First-principles data

| Compound | Space group | Case | Theory | Remark | Result |
|---|---|---|---|---|---|
| wurtzite GaN with In on 8.33% of the cation sites | - | stress-free, one quasi-random Ga44In4N48 cell | PBEsol | not checked against measurements | kt^2 1.7 % |
| bare NiAl(110) | - | reaction MoO2Cl2 → MoO2Cl* + Cl*, 0.92 nm² cell | r²SCAN+rVV10 | - | dTS(Mo–Cl) of the bond cleaved in the reaction 3.12 Å; lower bound on the imaginary frequency along the reaction coordinate at the transition state 47 cm^-1; zero-point energy correction to the transition-state energy relative to the separated reactants 0.01 eV |
| V_In in free-standing monolayer InSe | - | - | rev-vdW-DF2 | such values missed their lab check | (−1/+1) level relative to the valence band maximum 0.49 eV; (−1/+1) level's depth below the conduction band minimum 0.98 eV; defect level ε(+1/-1) with respect to the vacuum level -5.67 eV |
| gas-phase dissociative ionization e⁻ + Si(CH2Ph)Cl3 → SiCl3 + CH2Ph⁺ + 2 e⁻ | - | - | r²SCAN-D4//ωB97X-D3(BJ) | not checked against measurements | thermodynamic threshold energy at 0 K 10.44 eV |
| interstitial O in amorphous In-Zn oxide (In:Zn = 1:3) | - | at a site where it rests at charge 0 as a peroxide ion, with O bonded to Zn at 1.95 Å, In at 2.21 Å, and O bonded to Zn at 1.95 Å, Zn at 2.06 Å, Fermi level at the conduction band minimum, against ½O2 | HSE06 (relaxed in HSE06) | a learned potential made the glass; not checked against measurements, and a related check on crystals missed; one site in one model; includes a lasting rearrangement of the glass | E_f (q = -1) 0.94 eV; E_f (q = -2) -0.12 eV |
| gas-phase dissociation Al(nPr)Cl → AlCl + nPr | - | - | CCSD(T)//ωB97X-D3(BJ) | not checked against measurements | dissociation energy at 0 K 1.25 eV |
| α-cristobalite SiO2(101) with 4.9 Q3 silanols (single Si-OH) per nm² | - | reaction O-Mo(NtBu)2(NMe2)* → O-Mo(NtBu)(NMe2)(NH)* + Me2C=CH2 (alkene elimination; following O-H* + Mo(NtBu)2(NMe2)2 → O-Mo(NtBu)2(NMe2)* + HNMe2; the grafted Mo is bonded to one O of the surface), 1.63 nm² supercell | RPBE//r²SCAN+rVV10 | not checked against measurements; a lower path may exist | Ea (relative to an intermediate) 2.48 eV; Ea,rev (from an intermediate) 0.78 eV; overall kinetic barrier for reaction and desorption (largest cumulative climb between any state and a later one) 2.75 eV |
| 4H-SiC | P63mc | Mn on Si's site, in its lowest form at each charge | HSE06 | not checked against measurements | (0/+1) level relative to the valence band maximum 1.05 eV; pressure dependence of the (+1/0) level above EV, d(ET − EV)/dP 12 meV/GPa; d[EC − ε(+1/0)]/dP -9 meV/GPa |
| gas-phase dissociative ionization e⁻ + MoCl5(SMe) → MoCl5 + SMe⁺ + 2 e⁻ | - | - | B2GP-PLYP-D3(BJ)//ωB97X-D3(BJ) | not checked against measurements | thermodynamic threshold energy at 0 K 9.97 eV |
| polar orthorhombic (Pca21) HfO2 | - | in-plane cell vectors of the polar phase's (101) plane scaled by -2% biaxial strain, own orientation of lowest energy | HSE06 on r²SCAN+rVV10 geometries | not checked against measurements | energy referenced to the polar Pca21 film 0.0 meV per formula unit |
| an isolated pair of neutral Ni and Pb atoms | - | lowest electronic state found, head-on collision, by centre-of-mass energy | scalar-relativistic r²SCAN | not checked against measurements; lacks spin-orbit coupling, which matters here | distance of closest approach at 1 eV 1.863 Å; distance of closest approach at 3 eV 1.777 Å; distance of closest approach at 10 eV 1.613 Å; distance of closest approach at 30 eV 1.402 Å; distance of closest approach at 100 eV 1.141 Å; distance of closest approach at 300 eV 0.903 Å |
| hydroxylated (0001) surface of α-Al2O3 at a bridging OH coverage of 15.3 nm⁻² | - | band of the bend of OH bonded to two Al and Hf (mixed with the skeletal bend at CH bonded to two C; the 3rd highest in wavenumber of 3 such; 3 modes per cell) at the reacting site after the step O-H* + Hf(MeCp)2Me(OMe) → O-Hf(MeCp)2(OMe)* + CH4, 1.4 nm² surface cell | PBEsol | such values missed their lab check in r2SCAN+rVV10; the product may have lower forms | intensity-weighted centroid of the harmonic frequencies 838 cm^-1 |
| tetragonal PbTiO3 | P4mm | Cu_Ti | r2SCAN | the spin is unsure | number of unpaired electrons (q = -1) 2; number of unpaired electrons (q = -2) 1; number of unpaired electrons (q = -3) 0.0 |
| beta-Si3N4 | - | Ti_Si, charge -1, spin 1/2, about Cs symmetry, nucleus: Ti with 4 N at 1.93 to 1.99 Å, part of the defect and with the most spin | r²SCAN on HSE06 geometries | transition-metal guests' couplings missed their lab check; the orbital term is left out, and may be large; in a test radical the isotropic part was over 25% off the all-electron value | dipolar hyperfine constant T for ⁴⁷Ti (A∥ = a_iso + 2T) -13.6 MHz |
| the gas-phase dissociation Zr(NMe2)2(OH)2 → Zr(NMe2)(OH)2 + NMe2 | - | - | B2GP-PLYP-D3(BJ)//ωB97X-D3(BJ) | not checked against measurements | dissociation energy at 0 K 3.75 eV |
| vacancy-compensated Y-doped Pca2₁ ZrO2, Y on 6.25% of cation sites and vacancies on 1.56% of O sites | - | fully relaxed, single Zr30Y2O63 SQS | r2SCAN | not checked against measurements | calculated bandgap energy (counting any defect levels) 3.8 eV |
| reactant complex of the gas-phase reaction HN(CH3)2 + Si(NH2)(OSiH3)3 → NH3 + Si(OSiH3)3(N(CH3)2) | - | singlet; second reactant: a molecular model of an amino group on oxide; surface modeled: silicon oxynitride | ωB97M-V//ωB97X-D3(BJ) | not checked against measurements | ΔH_298 with respect to the isolated reactants -27.2 kJ mol⁻¹ |
| Al | Fm-3m | Ag solute–vacancy exchange jump into a neighboring Al site, 2.83 Å hop along (0, 0.5, 0.5) in fractional coordinates | RPBE | not checked against measurements | activation barrier for the jump 0.39 eV |
| gaseous GaH3(OMe2) | - | name: (dimethyl ether)trihydridogallium | ωB97M-V without VV10//ωB97X-D3(BJ) | - | electric dipole moment 4.10 D |
| amorphous In-Ga mixed oxide with a molar In-to-Ga ratio of 1:5 | - | Ga atom (neighbours O at 1.85, 1.88, 1.92 and 2.00 Å; nearest metal Ga at 3.18 Å; 1.77 Å from the defect) at an O vacancy (charge +1; the missing O was bonded to 1 In and 2 Ga; nearest metals Ga at 1.8 Å, In at 2.0 Å, Ga at 2.5 Å, Ga at 3.4 Å and Ga at 3.5 Å) | r2SCAN | not checked against measurements; a learned potential made the glass; this method's Ga and In couplings were 30 to 70% too small in two measured radicals; the isotropic part lacks core polarization | Fermi contact term of the ⁶⁹Ga nucleus 516 MHz; ⁶⁹Ga hyperfine tensor eigenvalue closest to zero 501 MHz; ⁶⁹Ga HFC tensor principal value of intermediate magnitude 503 MHz; ⁶⁹Ga hyperfine coupling Azz (largest-magnitude principal value) 544 MHz |
| bare Cu(111) slab | - | reaction HfCp(NMe2)3 → C11H22HfN3* + H* (by C-H scission; HfCp(NMe2)3 = (cyclopentadienyl)tris(dimethylamido)hafnium) at a full inhibitor layer of pyridine (bound by pyridine → C5H4N* + ½ H2; 4.7 per nm²), less one molecule per cell,, surface cell area 1.48 nm², p = 10 Pa | transition-state theory on optB88-vdW//r²SCAN+rVV10 | not checked against measurements; with estimated vibrations | activation energy of the reaction from the adsorbed state, from the local Arrhenius slope at 250 °C 1.50 eV; lg(k/s⁻¹) for the reaction starting from the adsorbed state, 250 °C -1.7; log10 of the reactive uptake coefficient at 250 °C -11.2 |
| reaction Ru(acac)2(CO)2(g) + SiH3CH3(g) → RuSi(s) + 7/5 CH2CCCCH2(g) + 6 CO(g) + 36/5 H2(g) | - | acac: acetylacetonate | RPBE//rev-vdW-DF2 | this method missed its lab check, putting depositions too far uphill | electronic energy of reaction 11.49 eV; ΔG_rxn (200 °C, each gas at 1 bar) 1.18 eV; ΔG_rxn (300 °C, each gas at 1 bar) -0.59 eV; ΔG_rxn (400 °C, each gas at 1 bar) -2.37 eV |
| reaction W(CH3)* + O* → W(CH2)* + OH* on the W(110) surface | - | - | rev-vdW-DF2 | this method missed its lab check | activation energy relative to the separately adsorbed reactants 1.34 eV |
| Nb5Pt3O | P63/mcm | r²SCAN geometry | HSE06 | - | ballistic-limit conductance per cross-sectional area, current crossing the (0001) plane 0.468 ×10¹⁵ S/m²; ballistic-limit conductance per cross-sectional area, current crossing the (10-10) plane 0.253 ×10¹⁵ S/m²; ballistic-limit conductance per cross-sectional area, current crossing the (11-20) plane 0.253 ×10¹⁵ S/m²; ballistic-limit conductance per cross-sectional area, current crossing the (10-11) plane 0.417 ×10¹⁵ S/m² |